Calculations on Ga2Pd2Sm (I4/mmm, no. 139) (biaxial ε_∥ = -1%, (110) plane) with SevenNet-l3i5 (machine-learned potential) (remark: doubtful: it relaxed to a cell whose proportions differ from the given one's by over 8%) yield an energy relative to the unstrained cell of 0.983 meV/atom and a mean in-plane stress, positive in tension of -0.787 GPa.